formula & system & theory & result \\
\hline
gaseous TiF4(CO) & - & PBE0-D3(BJ) & shortest Ti-F bond in the coordination sphere of the central atom 1.739 Å; longest titanium-fluorine distance from centre to ligand 1.751 Å; Ti-C bond distance, center to ligand 2.732 Å; IAO atomic charge at the Ti centre 1.75 e; Q$_{Bader}$ of the central Ti 2.48 e \\
gaseous TiF4(OMe2) & name: (dimethyl ether)tetrafluorotitanium & ωB97X-D3(BJ) & shortest central atom–ligand distance d(Ti–F) 1.756 Å; largest Ti–F separation between centre and ligand 1.769 Å; interatomic distance d(Ti-O) 2.263 Å; θ$_{min}$(F–Ti–F) 99 °; largest angle subtended at Ti by two F atoms 120 °; smallest angle between Ti–F and Ti–O bonds at the same Ti atom 81 ° \\
gaseous TiF4(thf)⁻ & doublet, anion of: tetrafluoro(tetrahydrofuran)titanium & ωB97X-D3(BJ) & shortest central atom–ligand distance d(Ti–F) 1.876 Å; largest Ti–F separation between centre and ligand 1.903 Å; interatomic distance d(Ti-O) 2.445 Å; θ$_{min}$(F–Ti–F) 97 °; largest angle subtended at Ti by two F atoms 135 °; smallest angle between Ti–F and Ti–O bonds at the same Ti atom 79 ° \\
gaseous TiF4(thf) & thf: tetrahydrofuran & PBE0-D3(BJ) & shortest Ti-F bond in the coordination sphere of the central atom 1.755 Å; longest titanium-fluorine distance from centre to ligand 1.766 Å; Ti-O bond distance, center to ligand 2.222 Å; IAO atomic charge at the Ti centre 1.77 e; Q$_{Bader}$ of the central Ti 2.50 e \\
gaseous TiF4(C2H4)⁻ & doublet, in loosely held pieces, anion of: (ethylene)tetrafluorotitanium & ωB97X-D3(BJ) & shortest d(Ti–F) 1.860 Å; shortest d(Ti–C) 4.146 Å \\
gaseous TiF4(py) & name: tetrafluoro(pyridine)titanium & ωB97X-D3(BJ) & shortest central atom–ligand distance d(Ti–F) 1.764 Å; largest Ti–F separation between centre and ligand 1.775 Å; interatomic distance d(Ti-N) 2.301 Å; θ$_{min}$(F–Ti–F) 97 °; largest angle subtended at Ti by two F atoms 121 °; smallest angle between Ti–F and Ti–N bonds at the same Ti atom 82 ° \\
gaseous TiF4(PMe3)⁻ & doublet, anion of: tetrafluoro(trimethylphosphine)titanium & ωB97X-D3(BJ) & shortest central atom–ligand distance d(Ti–F) 1.880 Å; largest Ti–F separation between centre and ligand 1.920 Å; interatomic distance d(Ti-P) 2.682 Å; θ$_{min}$(F–Ti–F) 97 °; largest angle subtended at Ti by two F atoms 134 °; smallest angle between Ti–F and Ti–P bonds at the same Ti atom 75 ° \\
gaseous TiF4(py)⁻ & doublet, in loosely held pieces, anion of: tetrafluoro(pyridine)titanium & ωB97X-D3(BJ) & shortest d(Ti–F) 1.857 Å; interatomic distance d(Ti-N) 6.790 Å \\
gaseous TiF4(NMe3)⁺ & doublet, in loosely held pieces, cation of: tetrafluoro(trimethylamine)titanium & ωB97X-D3(BJ) & shortest d(Ti–F) 1.726 Å; interatomic distance d(Ti-N) 3.639 Å \\